Calculated properties

Within rev-vdW-DF2//r2SCAN+rVV10, the etch step (*O)3SiF + CHF3(g) → (*O)2SiF2 + *OCHF2 (CHF3 breaking the Si-O back bond) on amorphous SiO2 with 4.1 OH per nm² (at the Si that starts bonded to F at 1.58, O at 1.60, O at 1.61 and O at 1.63 Å, whose 1.63 Å bond breaks, 1.45 nm² cell) (remark: r2SCAN+rVV10 missed its lab check on barriers; one patch of a glass that a learned potential made; one site of one small amorphous model; the reference surface relaxed to a lower form; the saddle may be that of another motion; the surface is metastable, as it has a lower form) is found to have an activation energy E_a with respect to the adsorbed reactant state of 2.25 eV, a TS energy relative to isolated reactants of 1.94 eV, a backward barrier of 3.31 eV and a largest energy rise from any state to a later one on the reaction profile (overall barrier) of 2.25 eV.

A substitutional boron impurity at the beryllium site (BBe) in wurtzite beryllium monoxide (P6_3mc, #186) was studied in r²SCAN, where its Q_Bader(B), q = +1 equals 2.42 e and its Q_Bader(B), q = -1 equals 0.83 e.

A lithium interstitial (Li_i) in rutile tin(IV) oxide (at the chemical-potential limit giving the lowest formation energy, Δμ(Li) = -1.98 eV (elemental reference)) was studied in r2SCAN with HSE06 band edges (remark: a lower state may be missing; not checked against measurements), where its formation energy at the VBM for charge state +1 equals -2.44 eV and its midgap formation energy equals -1.01 eV.

Within scalar-relativistic r2SCAN, the isolated neutral Rb–Ru diatomic system (different orbitals for different spins, lowest state found) is found to have a ⟨S**2⟩ at r = 0.7 Å of 0.75, a ⟨S**2⟩ at r = 0.8 Å of 0.75, a ⟨S**2⟩ at r = 0.9 Å of 0.75, a ⟨S**2⟩ at r = 1 Å of 0.75, a ⟨S**2⟩ at r = 1.1 Å of 0.75 and a ⟨S**2⟩ at r = 1.2 Å of 0.75.

Within r2SCAN+rVV10, rocksalt-structured GaN with substitutional Yb at a cation fraction of 8.33% (0 GPa, Ga44Yb4N48 quasirandom supercell, single configuration) is found to have an average Bader charge of Ga of 1.73 e, an average Bader charge of Yb of 1.98 e and an average Bader charge of N of -1.75 e.

Within CCSD(T)//ωB97X-D3(BJ), electron-impact cracking of WO(NH2)2 gas to WO(NH2)⁺ + NH2 + 2e⁻ (remark: not checked against measurements; some of this molecule's thresholds have a large triples correction; a ground state's spin is unsure) is found to have a thermodynamic threshold (T = 0 K) of 12.30 eV.

Within HSE06, wurtzite GaN with Mg on 4.17% of the cation sites and Sn on 4.17% of the cation sites (stress-free, one quasi-random Ga44Mg2Sn2N48 cell) (remark: not checked against measurements) is found to have a static k value perpendicular to the c-axis at fixed strain of 9.36 and an ε_∥(0) for E ∥ c at fixed strain of 10.45.

the gas-phase dipolar dissociation e⁻ + AlH2(PH3) → AlH2⁻ + PH3⁺ + e⁻ was studied in B2GP-PLYP-D3(BJ)//ωB97X-D3(BJ) (remark: not checked against measurements), where its thermodynamic threshold (T = 0 K) equals 9.33 eV.

Within ωB97M(2)//PBE0-D3(BJ), the gas-phase reaction Y(iPr)Cl2 → YCl2 + iPr (remark: not checked against measurements) is found to have a ΔH_diss(298 K) of the bond of 252.8 kJ/mol.

SnCl2Br → SnCl2 + Br (gas phase) was studied in ωB97M-V//ωB97X-D3(BJ) (remark: not checked against measurements), where its ΔE_diss(0 K) equals 1.27 eV.

A Zn atom (bonded to 4 O; 3.45 Å from the defect) at interstitial H (charge +1; as a hydroxyl; nearest metals Zn at 2.4 Å, Zn at 2.6 Å, Zn at 2.6 Å, Zn at 2.6 Å and Zn at 2.7 Å) in a-Ga-Zn-O (cation ratio Ga:Zn = 1:5) was studied in LAK on r2SCAN geometries (remark: such values missed their lab check; a learned potential made the glass), where its ⁶⁷Zn quadrupolar coupling constant C_Q equals 36.2 MHz.

A substitutional hydrogen impurity at the oxygen site (HO) in α-aluminium oxide (direction-averaged, q = +1, n_def = 1e20 cm⁻³, carrier-phonon scattering not included) was studied in r2SCAN + T-matrix and Boltzmann transport (remark: this method missed its lab check on dopants that give free carriers; the defect's scattering is probably a little low), where its κ_L at 200 K equals 65.7 W/(m·K), its κ_L at 400 K equals 25.3 W/(m·K) and its κ_L at 600 K equals 16.4 W/(m·K).